Computed values

At the r2SCAN level, the (21-33) twin boundary in hcp Ti (remark: a lower structure may exist; may depend on the cell's size) shows a nearest-neighbor Ti-Ti distance (shortest) of 2.55 angstrom.